Simulation summary

compound  symmetry  functional  remark  Zr₃SSe₅–Hf₃SSe₅ mixing energy (P31m endmembers as reference) [meV/atom]
monoclinic Hf₃Zr₃S₂Se₁₀  Cm, No. 8  vdW-DF-cx  doubtful: it includes the strain energy of another functional's geometry  -0.201
triclinic HfZr₅S₂Se₁₀  P1, No. 1  HSE06+D3  -  0.424